Simulation summary

crystal & symmetry & system & theory & remark & result & lab value \\
\hline
ordered In0.5Al0.5P0.5As0.5(11-20) surface & R3m & slab thickness = 12.4 Å & PBE+D3(BJ) & - & electron affinity (EA) 4.0 eV & - \\
α-cristobalite silica(001) surface & P41212 & slab thickness = 5.3 Å & rigid-ion Morse (force field) & - & surface formation energy 2.3 J/m^2 & SiO2 (phase not stated): mean surface energy 0.287 J/m² \\
CsGaTeS & Cc & - & revPBE & doubtful: it includes the strain energy of another functional's geometry & formation energy referenced to the C2/c phases of CsGaS2 and CsGaTe2 8.197 meV/atom & - \\
Tl2NiSnTe4 & I-42m & (100) surface, 4.2 Å film & DFT-PBEsol & - & surface formation energy 0.3 J/m^2 & - \\
ScInAl4N6 & Cm & substitutional Cd on the Al site (Cd_Al) (site 2 of 2), dopant: Cd, 25% & DFT-PBE & doubtful: the moment doesn't fit the electron count, so bands are partly filled on this k-mesh & net spin magnetic moment per cell 0.684 μ_B; maximum local spin moment 0.117 μ_B & - \\
ordered Sn0.5Si0.5C & P3m1 & - & DFT-PBEsol & doubtful: it includes the strain energy of another functional's geometry & ΔE_f 0.4 eV atom⁻¹ & - \\
ordered ZnSe0.75Te0.25 & Amm2 & - & PET-MAD-S 1.6 (machine-learned potential) & - & ΔE_f -0.8 eV atom⁻¹ & - \\
SnSTe & P3m1 & 2D form, 5-layer slab & DFT (LDA) & - & calculated E_gap 0.0 eV & - \\
SnO (tin monoxide) & Pmn21 & 2D form, 4-layer slab & DFT (LDA) & - & electron affinity (EA) 3.6 eV & SnO (P4/nmm): electron affinity 3.8 eV (printed film about 4 nm thick, UPS) \\
Si2CGe(010) surface & Cm & slab thickness = 8.6 Å & DFT-PBE & - & density of electronic states g(E) within roughly 0.2 eV on either side of the Fermi level 0.147 states/eV per atom & - \\
sinoite (disilicon dinitride oxide) & - & (110) face, slab thickness = 9.4 Å & PBE+D4 & doubtful: it includes the strain energy of another functional's geometry & surface formation energy 2.1 J/m^2 & - \\
ordered InP0.5As0.5 & P3m1 & neutral P-site vacancy (V_P), 36 atoms per supercell & HSEsol & doubtful: the step to a band edge, which was taken from another method's bands, may not hold here & calculated gap between the highest occupied and lowest unoccupied levels 0.000 eV & - \\
ordered Mg0.2Zn0.8S0.2Se0.8 & R3m & substitutional Li on the Zn site (Li_Zn) (site 2 of 4), 1 of 12 replaced & DFT-PBEsol & - & energy of substitution 0.2 eV & - \\
tetragonal germanium disulfide & I-42d & neutral Li at an interstitial site (Li_i), supercell of 30 atoms, under germanium-rich conditions & PET-MAD-S 1.6+D3(BJ) (machine-learned potential) & - & defect formation energy -2.4 eV & - \\
Cu5AuSn2 & Amm2 & - & PET-OMAD-S (machine-learned potential) & - & ΔE_f 0.0 eV atom⁻¹ & - \\
ZrS2 (zirconium disulfide) & - & neutral S-site vacancy (V_S) in a sheet, 36 atoms per supercell & DFT-PBEsol & - & calculated largest eigenvalue gap in the neighborhood of the Fermi level 1.203 eV; calculated gap between the highest occupied and lowest unoccupied levels 0.000 eV & - \\
Co3Cu2(001) surface & Immm & slab thickness = 6.1 Å & DFT (LDA) & - & net magnetic moment μ 1.0 μB per atom & - \\
Sb4SeTe5 & P1 & neutral Sb vacancy (site 1 of 4), 30-atom cell, from the pure elements & PBE+D3(BJ) & doubtful & defect formation energy 1.4 eV & - \\
rock-salt LaAs & Fm-3m & (110) surface, 6.6 Å film & PET-OMAD-S (machine-learned potential) & - & surface formation energy 1.0 J/m^2 & - \\
MoRuN2 & P63/mmc & (11-20) surface, 7.1 Å film & DFT-PBEsol & - & calculated E_gap 0.0 eV & - \\
LiGaS2 & Pna21 & (100) surface, 13.1 Å film & DFT-PBEsol & - & electron affinity (EA) 3.6 eV & - \\
ScAlO3 (scandium aluminate) & R3c & (11-20) face, slab thickness = 10.2 Å & DFT-PBE & - & calculated minimum direct band gap 3.885 eV & - \\
SrSO3 (strontium sulfite) & P21/m & (010) face, slab thickness = 15.7 Å & HSE06@PBE & - & E_vac − E_VBM 6.8 eV & - \\
BaCdPF & P4/nmm & - & r2SCAN+D3(BJ) & - & cell volume per atom 22 A^3/atom & - \\
ordered PtS0.5TeSe0.5 & P3m1 & substitutional I on the S site (I_S), 1 of 4 replaced & PET-OMat-S (machine-learned potential) & doubtful: it includes the strain energy of another functional's geometry & energy of substitution 0.4 eV & - \\
W6PS5Se6 & - & 2D form, middle dopant pair & DFT-PBEsol & doubtful: it includes the strain energy of another functional's geometry & E(pair) − E(isolated defects) -0.050 eV & - \\
theta-alumina(001) surface & - & slab thickness = 5.5 Å & r2SCAN+D4 & - & calculated E_gap 3.8 eV & bulk Al2O3 (θ, C2/m): band gap 7.4 eV \\
PbBi & P4/mmm & (110) surface, 10.0 Å film & DFT-PBE & - & avg. NN distance r_NN 3.392 Å; slab thickness between the outermost nuclei 7.320 Å; separation of the closest pair of atoms 3.345 Å & - \\
Ga3Al5Sb8 & Cm & - & TPSS & doubtful: it includes the strain energy of another functional's geometry & ΔE_f -0.1 eV atom⁻¹ & - \\
RuCoSi & P-62m & - & PET-OMat-S (machine-learned potential) & - & C44 92.82 GPa; Poisson's ratio (Hill) 0.406 & - \\
YCl & R-3m & sheet, 1 layer & DFT (LDA) & - & ΔE_f -1.6 eV atom⁻¹ & - \\
Li2AgP(0001) surface & P63/mmc & slab thickness = 3.8 Å & PW91 & doubtful & vacuum work function 2.0 eV & - \\